DFT results

| Crystal | System | Functional | Remark | net growth per cycle (GPC) of Mo at 300 °C [atoms/nm²] |
|---|---|---|---|---|
| MoI4/H2 thermal ALD process for Mo on Mo(110) | doses: 10 Pa for 2 s then 100 Pa for 10 s, with 5 s purges | a mean-field microkinetic model on rev-vdW-DF2 (worse than guessing on published processes) | this model missed its lab check; by-products leave only because the model's crowding weakens their binding; unlimited, CVD-like growth from an endless supply of gas | 2.1 |